Computed values

compound; symmetry; method; result
MoFeNiRh; I-4m2; r2SCAN; "Mo 4d projected DOS at the Fermi level (states/eV per Mo atom) 0.86; Fe 3d projected DOS at the Fermi level (states/eV per Fe atom) 0.50; Ni 3d projected DOS at the Fermi level (states/eV per Ni atom) 0.36; Rh 4d projected DOS at the Fermi level (states/eV per Rh atom) 0.32"
RhPd₁₄Cu; Amm2; r2SCAN; "Rh 4d projected DOS at the Fermi level (states/eV per Rh atom) 1.56; Pd 4d projected DOS at the Fermi level (states/eV per Pd atom) 1.02; Cu 3d projected DOS at the Fermi level (states/eV per Cu atom) 0.35"
Sr5Ca2Sn3N2; Cmmm; r2SCAN; "Sr 4d projected DOS at the Fermi level (states/eV per Sr atom) 0.066; Ca 3d projected DOS at the Fermi level (states/eV per Ca atom) 0.031; Sn 5s projected DOS at the Fermi level (states/eV per Sn atom) 0.024; Sn 5p projected DOS at the Fermi level (states/eV per Sn atom) 0.19; N 2p projected DOS at the Fermi level (states/eV per N atom) 0.025"
Ca2PdPt3As4; P-4m2; r2SCAN; "Ca 3d projected DOS at the Fermi level (states/eV per Ca atom) 0.29; Pd 4d projected DOS at the Fermi level (states/eV per Pd atom) 0.53; Pt 5d projected DOS at the Fermi level (states/eV per Pt atom) 0.40; As 4s projected DOS at the Fermi level (states/eV per As atom) 0.065; As 4p projected DOS at the Fermi level (states/eV per As atom) 0.48"